First-principles data

PBEsol run on CaP (P-62m), As substituting for P (As_{P}) (site 2 of 2), 1 in 36 finished: substitutional energy = 0.10 eV
vdW-DF2 run on HfNb2P (Cmcm), Mo substituting for Hf (Mo_{Hf}), 1 in 6 (remark: doubtful: it includes the strain energy of another functional's geometry) finished: substitutional energy = 1.34 eV
LDA run on UAsSb (P4/nmm), Si substituting for As, 1 in 8 (remark: doubtful: it includes the strain energy of another functional's geometry) finished: substitutional energy = 1.45 eV
r²SCAN run on Sr5Ag2Zn (Fmmm), Y substituting for Sr (Y_{Sr}) (9-fold site), 1 in 20 finished: substitutional energy = 0.45 eV
PET-OMat-S+D3(BJ) (machine-learned potential) run on monoclinic AlNbO4, Ta substituting for Al (Ta_{Al}), 1 in 6 finished: substitutional energy = 1.95 eV
PET-OMat-S (machine-learned potential) run on Au8Cu4Bi (C2/m), Cd substituting for Au (Cd_{Au}) (14-fold site), 1 in 16 finished: substitutional energy = -0.36 eV
SCAN+rVV10 run on Nb2Ir2GaBi (Fdd2), Pd substituting for Ir (Pd_{Ir}), 1 in 8 (remark: doubtful: it includes the strain energy of another functional's geometry) finished: substitutional energy = 1.42 eV
PET-OMat-S (machine-learned potential) run on B2 RhAl (Pm-3m), Ti substituting for Rh, 1 in 16 finished: substitutional energy = 2.52 eV
WC run on CaPbF6 (Fm-3m), In substituting for Pb, 1 in 4 (remark: doubtful: it includes the strain energy of another functional's geometry) finished: substitutional energy = 0.30 eV
PBEsol run on In2TiF6 (C2/m), S substituting for F (site 1 of 2), 1 in 18 finished: substitutional energy = 4.06 eV
r2SCAN+SOC run on Mg6LaCu2 (P4/mmm), Ca substituting for Mg (Ca_{Mg}) (site 2 of 3), 1 in 24 (remark: doubtful: it includes the strain energy of another functional's geometry) finished: substitutional energy = 0.29 eV
r²SCAN run on In4P3Sb (P1), Pb substituting for In (Pb_{In}) (site 1 of 8), 1 in 16 finished: substitutional energy = 1.33 eV
LDA run on Y2V2O7 (Fd-3m), Fe substituting for vanadium (Fe_{V}), 1 in 8 (remark: doubtful: it includes the strain energy of another functional's geometry) finished: substitutional energy = 3.31 eV
HSE06 run on PtPS (P213), Cl substituting for S (Cl_{S}), 1 in 16 (remark: doubtful: it includes the strain energy of another functional's geometry) finished: substitutional energy = 1.04 eV
r2SCAN+rVV10 run on SrPb2Te3 (C2/m), Sn substituting for Pb, 1 in 10 finished: substitutional energy = 0.52 eV
PET-OMAD-S (machine-learned potential) run on Ta3Zn2N (P4132), Zr substituting for Ta (Zr_{Ta}), 1 in 12 finished: substitutional energy = -0.42 eV